First-principles data

Crystal & Symmetry & Case & Functional & Remark & Formation energy [eV per atom] \\
\hline
AsSbSe₂Te & - & two-dimensional (2D) nanosheet & PBE+D3(BJ) & - & -0.04 \\
Cr₂Se₂Te & - & two-dimensional (2D) nanosheet & rev-vdW-DF2 & - & -0.24 \\
orthorhombic Al₄NiRhCu₂ & Pmm2 & - & WC & doubtful: it includes the strain energy of another functional's geometry & -0.55 \\
orthorhombic AgCsO & Cmcm & - & SevenNet-0 (machine-learned potential) & doubtful: it relaxed to a cell whose proportions differ from the given one's by over 8% & -0.78 \\
monoclinic W₂NbTaS₄Se₄ & Pm & 2/2 superlattice & DFT (r2SCAN) & doubtful: it includes the strain energy of another functional's geometry & -0.93 \\
tetragonal VHfO₄ & P4̄2₁m & 2/2 superlattice & DFT-PBE & doubtful: it includes the strain energy of another functional's geometry & -2.92 \\
trigonal AlNaS₂ & P3m1 & - & DFT-PBE & - & -0.97 \\
CdMg3Se2S2 & Cm & 1 + 1 superlattice & PET-MAD-S 1.6+D3(BJ) (machine-learned potential) & - & -1.39 \\